With PET-OMat-S (machine-learned potential), we obtain for orthorhombic MnFe3Co intermetallic (space group Cmmm) a formation energy per atom of 0.01 eV/atom.

With DFT (LDA), we obtain for a neutral Mg vacancy (V_Mg) (site 5 of 5) in hexagonal magnesium silicide (Mg15Si) (space group P-6m2) (48-site supercell) a density of states within about 0.4 eV of the Fermi energy of 0.363 states/eV per atom.

Calculations on a Zr-on-Ti substitution (Zr_Ti) (site 4 of 4) in tetragonal hafnium titanium niobium nitride (Hf2Ti4NbN7) (space group I4mm) (12.5% Zr doping) with r2SCAN+SOC yield a density of states within about 0.4 eV of the Fermi energy of 0.388 states/eV per atom.

Calculations on TaMo6 (space group R-3) with HSE12 yield a density of states within about 0.2 eV of the Fermi energy of 0.367 states/eV per atom.

Calculations on orthorhombic La2OSe2(110) surface (space group Cmc21) (8.0 Å thick) with DFT (PBEsol) yield an ionization potential of 5.03 eV.

With DFT (PBEsol), we obtain for a (110) film of CoGaGe (about 10 Å thick (on the ordered crystal's own axes), with Ni for the outermost Co) a ⟨dNN⟩ of 2.400 Å, a geometric thickness (center to center of the outermost atoms) of 7.927 Å and a dNN between a substituted site and the rest of the film of 2.384 Å.

Calculations on a W-on-Mo substitution (W_Mo) in orthorhombic MoPt2 intermetallic (space group Cmcm) (1 in every 12 substituted) with hybrid DFT (HSE06) yield a density of states within about 0.4 eV of the Fermi energy of 0.402 states/eV per atom.

With DFT (r2SCAN), we obtain for the (110) surface of tetragonal zirconium indium nitride (Zr4In2N) (space group I41/amd) (7.8 Å thick) a ⟨dNN⟩ of 2.446 Å, a geometric slab thickness excluding atomic radii of 6.259 Å and a minimum nearest-neighbour distance of 2.094 Å.

Calculations on beta-Ti3Au with r2SCAN+rVV10 yield a density of states within about 0.4 eV of the Fermi energy of 0.982 states/eV per atom.

Calculations on an Ag-on-Pd substitution (Ag_Pd) in tetragonal ScPdNi2 intermetallic (space group P4/mmm) (1 in every 8 substituted) with DFT (r2SCAN) yield a density of states within about 0.4 eV of the Fermi energy of 0.630 states/eV per atom and a maximum site-projected spin moment of 0.322 Bohr magnetons.

Calculations on a neutral In vacancy (site 2 of 4) in In4Ga2PAs5 (space group P1) (36-atom cell, from the pure elements) with DFT (PBEsol) yield a formation energy E_f of 3.41 eV.

Calculations on a 2D slab of monoclinic zirconium tantalum tin selenide (Zr2TaSnSe8) (space group Pm) (1-layer slab) with MGGAC yield a work function φ of 5.61 eV.

With hybrid DFT (HSE06), we obtain for the (110) surface of cubic Y2RuNi intermetallic (space group Fm-3m) (4.7 Å thick) a density of states within about 0.2 eV of the Fermi energy of 0.530 states/eV per atom.

With r2SCAN+rVV10+SOC, we obtain for Cd substituting for Al (8-fold site) in HfNi4Al3 (space group R-3m) (1 in 12) a substitution energy of 1.49 eV.

Calculations on substitutional rhenium on the tin site in chalcopyrite SnZnAs<sub>2</sub> (site fraction 1/8) with PBE0 yield a calculated max. energy gap near EF of 1.006 eV, a calculated gap between the highest occupied and lowest unoccupied levels of 1.006 eV, a total spin moment ms of the cell of 1 Bohr magnetons and a maximum site-projected spin moment of 0.636 Bohr magnetons. In the lab, undoped SnZnAs2 (chalcopyrite, I-42d) shows a band gap of 0.73 eV (300 K).

Calculations on In substituting for Cd (site 2 of 4) in Cd4Zn2S3Te3 (space group P3m1) (1 in 12) with MS0 (remark: doubtful: it includes the strain energy of another functional's geometry) yield a substitution energy of 0.96 eV.